DFT results

BiCd2GaO6 (R3) was studied in r²SCAN, where its volume equals 12.7 Å³/atom.